DFT results

Compound & Symmetry & Functional & Result \\
\hline
Zn$_2$CuPt$_2$Ti$_2$Mg & P$\bar{4}$m2 & r2SCAN meta-GGA & nearest neighbours (Ti–Cu) 2.62 Å; nearest neighbours (Ti–Pt) 2.62 Å; nearest neighbours (Pt–Zn) 2.65 Å; nearest neighbours (Mg–Zn) 2.70 Å \\
CuZn2Al & Pmmn & r2SCAN meta-GGA & field gradient Vzz (Cu) 1.12 ×10²¹ V/m²; field gradient's asymmetry (Cu) 0.47; quadrupole coupling size (Cu) 5.94 MHz; highest NQR line (Cu) 3.08 MHz; field gradient Vzz (Zn) 2.22 ×10²¹ V/m²; field gradient's asymmetry (Zn) 0.29 \\
ZrRhPdAl & I-4m2 & r2SCAN meta-GGA & electrons per atom (filled shells, Zr 4d) 3.0; band centre from the Fermi level (filled shells, Zr 4d) -3.12 eV; electrons per atom (filled shells, Rh 4d) 8.3; band centre from the Fermi level (filled shells, Rh 4d) -3.01 eV; electrons per atom (filled shells, Pd 4d) 9.2; band centre from the Fermi level (filled shells, Pd 4d) -4.16 eV \\
MnO₈P₂Ra & C2/m, monoclinic & r²SCAN+U & mean spins with what they induce (Mn) 3 μB \\